First-principles data

compound & symmetry & system & method & remark & result \\
\hline
AuSnY & P63mc & - & DFT (r2SCAN) & - & phonon cutoff energy 23 meV \\
gamma-InSe & - & at a temperature of 600 K & r²SCAN+rVV10 & - & median MFP of heat-carrying phonons 34 nm; median vg (heat carriers) 1.6 km s⁻¹; median heat-carrier lifetime 19 ps \\
BaGa4O7 & P63/m & - & DFT (r2SCAN) & - & axial thermal expansivity (1/a)(da/dT) at 300 K 7.1 10⁻⁶/K; thermal expansion coefficient along the b axis at 300 K 7.1 10⁻⁶/K; c-axis CTE at 300 K 4.5 10⁻⁶/K \\
Ag2Mn3S6 & C2/m & at 300 K & DFT (r2SCAN) & - & v_median of heat carriers along the axis of smallest κ 0.96 km s⁻¹; median relaxation time of heat-carrying phonons along the lowest-κ direction 0.97 ps \\
Ba2Cu2O13P2Te2 & C2/c & - & DFT (r2SCAN) & - & mean on-site interatomic force constant (IFC) for Ba 85 N/m; mean on-site interatomic force constant (IFC) for Cu 224 N/m; mean on-site interatomic force constant (IFC) for P 967 N/m; mean on-site interatomic force constant (IFC) for Te 437 N/m; mean on-site interatomic force constant (IFC) for O 275 N/m \\
Ag2BiLaO2S2 & P4mm & - & DFT (r2SCAN) & - & refractive index for light polarized perpendicular to the c axis 2.839; refractive index for light polarized along the c axis 2.713 \\
TlNO2 & P3121 & - & DFT (r2SCAN) & signs depend on the cell's orientation & ionic contribution to the Pockels coefficient r41 -2.94 pm/V; ionic contribution to the Pockels coefficient r11 1.20 pm/V \\
ZnCr2Te4 & Fd-3m & at 600 K & r²SCAN+rVV10 & - & 50% thermal conductivity accumulation frequency 38 cm-1; 90% thermal conductivity accumulation frequency 78 cm-1 \\